Task: estimate the DFT-HSE06 result for Pt(B) in zinc-blende boron phosphide.
Answer: emission width at 300 K (electron capture at charge +1) 0.22 eV

Q: What does DFT-HSE06 give for Ir(Ge) in triclinic Ge4SSe3 (space group P-1, #2) (an ordered alloy, on the 2i site with 1 S + 2 Se neighbours at a mean 2.53 Å) (remark: a charge may not be stable)?
A: The emission width at 300 K (electron capture at charge +1) is 0.31 eV.

Task: estimate the DFT-HSE06 result for Fe(i) in cubic Al3InP4 (space group P-43m, #215) (an ordered alloy) (remark: a lower state may be missing; this method missed its lab check on levels).
Answer: emission width at 300 K (electron capture at charge +2) 0.22 eV

Q: What does DFT-HSE06 give for Ba on In's site in InAlP2 (space group P-4m2) (remark: a charge may not be stable; not checked against measurements)?
A: The emission width at 300 K (electron capture at charge 0) is 0.30 eV.

Task: estimate the DFT-HSE06 result for Ta(i) in rhombohedral Bi3SbTe6 (space group R-3m, #166) (an ordered alloy) (remark: a charge may not be stable; a lower state may be missing; this method missed its lab check on levels).
Answer: emission width at 300 K (hole capture at charge +2) 0.21 eV

Task: estimate the DFT-HSE06 result for Mn(B) in zinc-blende boron arsenide (remark: this method missed its lab check on levels).
Answer: emission width at 300 K (electron capture at charge 0) 0.24 eV

Task: estimate the DD-RSH-CAM result for a vanadium atom occupying an Y lattice site in YAG (YAG) (space group Ia-3d, #230) (remark: this method missed its lab check on levels).
Answer: emission width at 300 K (hole capture at charge -1) 0.77 eV